Simulation summary

Q: What does r2SCAN on HSE06 geometries give for O on C's site in C (space group Fd-3m) (charge +1, spin 1/2, about C3v symmetry)?
A: The net spin on all the C atoms is 0.92 electrons and the net spin on all the O atoms is 0.08 electrons.

Q: What does HSE06 give for the O-C pair (O_i–C_i) in 4H-SiC (space group P6_3mc) (polytype 4H, defect charge +1, total spin 1/2, point group close to Cs)?
A: The net spin on all the C atoms is 0.78 electrons, the net spin on all the O atoms is 0.01 electrons and the net spin on all the Si atoms is 0.22 electrons.

Task: estimate the HSE06 result for the vacancy-C pair (V_Si–C_Si) in β-Si3N4 (charge state 0, total spin 1, approximate point group C1) (remark: the ground state is unsure).
Answer: net spin on all the C atoms 0.00 electrons, net spin on all the N atoms 1.96 electrons and net spin on all the Si atoms 0.04 electrons

Task: estimate the PBEsol on HSE06 geometries result for the C-C pair (C_i–C_Si) in diamond cubic Si (charge state -1, total spin 1/2, approximate point group C2v).
Answer: net spin on all the C atoms 0.48 electrons and net spin on all the Si atoms 0.52 electrons

Q: What does PBEsol on HSE06 geometries give for the Cu-C pair (Cu_i–C_O) in alpha-quartz SiO2 (charge state 0, total spin 1/2, approximate point group C1)?
A: The net spin on all the C atoms is 0.64 electrons, the net spin on all the Cu atoms is 0.17 electrons, the net spin on all the O atoms is 0.13 electrons and the net spin on all the Si atoms is 0.06 electrons.

Q: What does DD-PBE0 on HSE06 geometries give for C at the O position (C_O) in wurtzite ZnO (charge state 0, total spin 1, approximate point group C1)?
A: The net spin on all the C atoms is 1.27 electrons, the net spin on all the O atoms is 0.34 electrons and the net spin on all the Zn atoms is 0.39 electrons.

Task: estimate the HSE06 result for C at the O position (C_O) in rutile SnO2 (charge state -1, total spin 1/2, approximate point group C2v).
Answer: net spin on all the C atoms 0.89 electrons, net spin on all the O atoms 0.11 electrons and net spin on all the Sn atoms 0.01 electrons